Q: What does PBE give for the (11-20) surface plane of AIS (AgInS2) (R-3m, no. 166) (5.7 Å slab)?
A: The computed bandgap is 0.00 eV.
When bulk AgInS2 (orthorhombic) is measured, the band gap is 1.98 eV (bulk value).

Q: What does PBEsol give for ordered TlSe0.75S0.25 (Fmm2, no. 42)?
A: The computed bandgap is 0.00 eV.

Task: estimate the r²SCAN result for Ir1 Mn3 (0001) (P63/mmc, no. 194) (6.1 Å slab) (remark: doubtful).
Answer: computed bandgap 0.00 eV
Measurements on bulk Ir1 Mn3 (L12 (AuCu3 type), Pm-3m) find a band gap of 0 eV (metallic, no gap).

Task: estimate the LDA result for Al1 B1 N2 (0 1 0) (Cm, no. 8) (5.4 Å slab).
Answer: computed bandgap 2.19 eV